Simulation summary

At the PET-MAD-S 1.6 (machine-learned potential) level, the point defect Si_Ga (site 1 of 2) in Cu11Ga3 (Pm, no. 6) (1 of 6 replaced) shows a substitutional energy of 0.10 eV.

According to HSEsol, the point defect V_Ba× (site 1 of 2) in Ba3RuCu2O9 (P-3m1, no. 164) (supercell size: 30 atoms) has a net magnetic moment of the simulation cell (spin only) of 0.896 μB and a highest spin moment of any atom of 0.431 μB.

According to r2SCAN, the point defect Br_Se (next to 3 Ca and 3 La) in Ca2LaSe3 (P-3m1, no. 164) (1 of 12 replaced) has a substitutional energy of 1.20 eV.

According to r2SCAN, the point defect O_i× in TaMo (P4/nmm, no. 129) (Ta-rich limit, 32-atom supercell) has a defect formation energy of -1.90 eV.

According to r2SCAN-L, Mg2Si (Pnma, no. 62) has a density of states N(E) averaged over approximately E_F ± 0.4 eV of 0.182 states/eV per atom.

According to r2SCAN+SOC, the (110) surface of HfNb2Mo (P4/mmm) (4.6 Å film) has a work function Φ of 4.35 eV.

At the r2SCAN level, FePd2Ni5 (Pbam) shows a lattice constant a of 5.122 Å, a lattice parameter b of 10.27 Å and a unit cell dimension c of 3.625 Å.

According to BEEF-vdW, a neutral Ir vacancy in IrPt3 (Pm-3m) (32-atom cell) has a density of states N(E) averaged over approximately E_F ± 0.4 eV of 1.501 states/eV per atom.

According to PET-OMat-S (machine-learned potential), CrMn2Pt (P4/mmm, no. 123) has a VRH shear modulus G of 106.3 GPa, a Young's modulus E in the Hill approximation of 246.2 GPa, an elastic constant C11 of 218.0 GPa, an elastic constant C12 of 38.74 GPa, an elastic constant C13 of 82.44 GPa and an elastic constant C33 of 247.6 GPa.

At the PET-OMAD-S (machine-learned potential) level, MgHg3SeTe3 (R3m, no. 160) shows a volume per atom of 32.8 Å³/atom.

At the r2SCAN level, the point defect Pd_La× (12-fold site) in La2Pd5Si2 (P4/mmm, no. 123) (36-atom simulation cell, with respect to the elemental phases) shows a defect formation energy of 2.64 eV.

According to PBEsol, the (110) surface of Sr2ZnPAs (Cmc21) (12.2 Å film) has a conduction band minimum below the vacuum level of 2.01 eV.